Within PBE0-D3(BJ)/SMD//B3LYP-D4, Ge–Si bond oxidation by H2O2 in aqueous solution for the Ge(OSiH3)2(SiH3)-SiH3 cluster model of SiGe beneath its native oxide (with 3 extra water molecules treated explicitly, 1 mol L⁻¹ etchant, oxidation via a multistep mechanism) (remark: this method missed its lab check; in ωB97M-V/SMD it lies below a neighboring minimum, so is no barrier from that side) is found to have a free energy of activation from the separated reactants to the first transition state at 25 °C (Si–O bond formation with 2 hydrogen transfers) of 66.8 kJ/mol.